Simulation summary

We ran PBEsol on r2SCAN geometries on Pt hopping between interstitial positions in niobium nitride (P$\bar{6}$m2) (remark: not checked against measurements) and found that its migration barrier (within the (001) plane) is 2.27 eV, its migration barrier (in all three dimensions) is 2.90 eV, its solution energy at the highest saddle (against bulk Pt) is 13.74 eV, its energy of the true interstitial above the lowest form, where it takes a host atom's site is 0.59 eV and its migration barrier as a true interstitial, never resting on a host atom's site is 2.31 eV.
When diffusion of the pair of substitutional Mo and a vacancy on Al sites along the coincidence interface of Al3Sc(111) with O-terminated α-quartz SiO2(0001) (3:4 coincidence cell, rotation angle 30°, SiO$_{2}$ strained by 1.7% and 1.7%) is calculated with r²SCAN (remark: this method missed its lab check; an idealized interface; a lower structure may exist), the migration barrier (along [10-1]) is 3.26 eV, the migration barrier (along [-12-1]) is 3.26 eV, the migration barrier in the easiest direction minus the bulk's is 1.23 eV and the migration barrier in the easiest direction minus the bulk's, plus the segregation energy is -0.90 eV.
We ran HSE on He migration by the interstitial mechanism in rutile GeO2 (P42/mnm) (path: the lowest for long-range travel along one line, charge 0) (remark: not checked against measurements) and found that its migration barrier is 0.15 eV, its migration volume (positive if pressure raises the barrier) is 0.5 Å³, its slope of the migration barrier with tensile biaxial strain in the (001) plane is -19 meV/% and its slope of the migration barrier with tensile strain under uniaxial stress along [100] is -5 meV/%.
When diffusion of the pair of substitutional Si and a vacancy on Cu sites along the (211) twin boundary in θ-CuAl2 is calculated with GGA-PBEsol (remark: not checked against measurements; a path might leave an antisite behind; a lower path may exist), the migration barrier (along [01-1]) is 1.63 eV, the migration barrier (in the plane, perpendicular to [01-1]) is 1.63 eV, the migration barrier in the easiest direction minus the bulk's is 0.60 eV and the migration barrier in the easiest direction minus the bulk's, plus the segregation energy is 0.09 eV.
We ran r²SCAN on vacancy-assisted Os migration in TiAlN$_{2}$ (I4$_{1}$/amd) (atomically ordered alloy, impurity substituting for nitrogen and paired with a vacant nitrogen site) (remark: not checked against measurements; activation energies built on it missed their lab check) and found that its migration barrier (in all three dimensions) is 3.73 eV and its top of the highest hop in which the guest moves (above the lowest guest-vacancy pair) is 1.03 eV.
When Au migration by the interstitial mechanism in TiSi (Pnma) (axes b < c < a) is calculated with RPBE on r2SCAN geometries (remark: not checked against measurements), the migration barrier (along [010]) is 1.99 eV, the migration barrier (in all three dimensions) is 2.37 eV, the solution energy at the highest saddle (against bulk Au) is 6.05 eV, the energy of the true interstitial above the lowest form, where it takes a host atom's site is 0.50 eV and the migration barrier as a true interstitial, never resting on a host atom's site is 1.50 eV.
We ran PBEsol on r2SCAN geometries on Sn migration by the interstitial mechanism in Ni3Si (Pm-3m) (remark: not checked against measurements; a lower, disordered structure isn't counted) and found that its migration barrier (in all three dimensions) is 1.86 eV and its solution energy at the highest saddle (against bulk Sn) is 6.98 eV.
When Sb hopping between interstitial positions in dimolybdenum nitride (I4$_{1}$/amd) is calculated with RPBE on r2SCAN geometries (remark: not checked against measurements; the host's order may not be its lowest; the perfect host can distort, which makes this less sure), the migration barrier (in all three dimensions) is 1.57 eV and the solution energy at the highest saddle (against bulk Sb) is 8.43 eV.
When vacancy-assisted Na migration in OsAl (Pm$\bar{3}$m) (substitutional on the Os site, paired with V_Os) is calculated with RPBE on r2SCAN geometries (remark: not checked against measurements; an upper bound; activation energies built on it missed their lab check), the migration barrier (in all three dimensions) is 2.82 eV and the top of the highest hop in which the guest moves (above the lowest guest-vacancy pair) is 0.75 eV.
We ran PBEsol on r2SCAN geometries on vacancy-assisted Hf migration in tantalum nitride (P$\bar{6}$m2) (substitutional on the Ta site, paired with V_Ta) (remark: not checked against measurements; activation energies built on it missed their lab check) and found that its migration barrier (within the (001) plane) is 3.83 eV, its upper bound on the migration barrier (in all three dimensions) is 3.98 eV and its top of the highest hop in which the guest moves (above the lowest guest-vacancy pair) is 3.04 eV.
We ran RPBE on r2SCAN geometries on La migration by the vacancy mechanism in Nb2N (P-31m) (on Nb's site, paired with a vacancy of Nb) (remark: not checked against measurements; activation energies built on it missed their lab check) and found that its migration barrier (within the (001) plane) is 3.65 eV, its upper bound on the migration barrier (in all three dimensions) is 3.93 eV and its top of the highest hop in which the guest moves (above the lowest guest-vacancy pair) is 3.65 eV.
We ran r²SCAN on Cl hopping between interstitial positions in zinc-blende indium phosphide (path: the lowest for long-range travel, charge -1) and found that its migration barrier is 0.89 eV.